Q: What does PBEsol give for the (110) surface plane of tetragonal Nb2Cr2CN in P4mm, No. 99 (8.6 Å slab) (remark: doubtful)?
A: The surface energy σ is 2.16 J/m².

Q: What does PBE give for the (100) surface plane of tetragonal Al3Sn in I4/mmm, No. 139 (4.3 Å slab) (remark: doubtful: it includes the strain energy of another functional's geometry)?
A: The surface energy σ is 0.53 J/m².

Q: What does r²SCAN give for the (10-10) surface plane of trigonal In6SbAs2P3 in P31m, No. 157 (19.5 Å slab)?
A: The surface energy σ is 0.52 J/m².

Task: estimate the LDA result for the (11-20) surface plane of rhombohedral Pb2SSe in R3m, No. 160 (6.3 Å slab).
Answer: surface energy σ 0.61 J/m²

Task: estimate the PBE result for the (11-20) surface plane of trigonal SrMg2N2 in P-3m1, No. 164 (7.3 Å slab).
Answer: surface energy σ 1.28 J/m²

Task: estimate the MACE-MPA-0 (machine-learned potential) result for the (100) surface of Ga3As2Bi in I-4m2 (6.3 Å film).
Answer: surface energy σ 0.42 J/m²

Task: estimate the MACE-MPA-0 (machine-learned potential) result for the (10-10) surface plane of trigonal Cd3MgZn2O6 in P31m, No. 157 (5.1 Å slab).
Answer: surface energy σ 0.68 J/m²

Task: estimate the PBE result for the (110) surface plane of tetragonal CoPdNi in I4mm, No. 107 (3.7 Å slab) (remark: doubtful: it includes the strain energy of another functional's geometry).
Answer: surface energy σ 2.13 J/m²

Q: What does PBE give for the (001) surface plane of orthorhombic cadmium metastannate (CdSnO3) in Pnma, No. 62 (11.1 Å slab)?
A: The surface energy σ is 1.04 J/m².

Task: estimate the PBE result for the (11-20) surface plane of rhombohedral CdHgZn3S5 in R3m, No. 160 (7.8 Å slab) (remark: doubtful: it includes the strain energy of another functional's geometry).
Answer: surface energy σ 0.25 J/m²

Task: estimate the PET-OMat-S (machine-learned potential) result for the (110) surface of ZrGeTe4 in Cmc21 (11.5 Å film).
Answer: surface energy σ 0.51 J/m²

Task: estimate the AM05 result for the (100) surface plane of monoclinic MgZnO2 in C2/m, No. 12 (19.3 Å slab) (remark: doubtful: it includes the strain energy of another functional's geometry).
Answer: surface energy σ 1.05 J/m²

Q: What does LDA give for the (100) surface of TiVGe2Si2 in C2 (8.3 Å film) (remark: doubtful: it includes the strain energy of another functional's geometry)?
A: The surface energy σ is 1.88 J/m².

Task: estimate the PBE result for the (010) surface plane of monoclinic HfTiN2 in C2/m, No. 12 (7.7 Å slab) (remark: doubtful: it includes the strain energy of another functional's geometry).
Answer: surface energy σ 2.77 J/m²

Q: What does r2SCAN+rVV10 give for the (11-20) surface plane of wurtzite indium antimonide (11.7 Å slab) (remark: doubtful: it includes the strain energy of another functional's geometry)?
A: The surface energy σ is 0.48 J/m².

Q: What does LDA give for the (010) surface plane of orthorhombic TiGeO4 in Cmmm, No. 65 (12.9 Å slab) (remark: doubtful: it includes the strain energy of another functional's geometry)?
A: The surface energy σ is 1.24 J/m².